Simulation summary

We ran harmonic transition-state theory on rev-vdW-DF2 on the decomposition of surface-bound CH3C(O)CHC(CH2)O to surface-bound CH2C(O)CHC(CH2)O and hydrogen adatom on Rh(111) (remark: this method missed its lab check on barriers) and found that its log10 of the forward rate constant in s⁻¹ (200 °C) is 10.7, its log10 of the forward rate constant in s⁻¹ (300 °C) is 10.9, its log10 of the forward rate constant in s⁻¹ (400 °C) is 11.1 and its log10 of the backward rate constant in s⁻¹ (300 °C, per site at unit coverages) is 7.7.
When the decomposition of surface-bound COH to surface-bound CO and hydrogen adatom on Ru(10-11) is calculated with harmonic transition-state theory on optB88-vdW//rev-vdW-DF2 (remark: the same calculation in rev-vdW-DF2 missed its lab check on barriers), the log10 of the forward rate constant in s⁻¹ (200 °C) is 4.2, the log10 of the forward rate constant in s⁻¹ (300 °C) is 5.8, the log10 of the forward rate constant in s⁻¹ (400 °C) is 6.9 and the log10 of the backward rate constant in s⁻¹ (300 °C, per site at unit coverages) is -0.5.